Q: What does DFT (r2SCAN) give for Pd3LaSi (space group P4mm, no. 99)?
A: The calculated bandgap energy is 0.00 eV.

Q: What does hybrid DFT (HSE06) give for InBaI3 (space group P2_1/c, no. 14)?
A: The calculated bandgap energy is 2.73 eV.

Task: estimate the r2SCANh result for V7CrMg32O40 (space group P2/m, no. 10).
Answer: calculated bandgap energy 2.42 eV

Q: What does hybrid DFT (HSE06) give for In2CuPt2Zr3Sb (space group Amm2, no. 38)?
A: The calculated bandgap energy is 0.00 eV.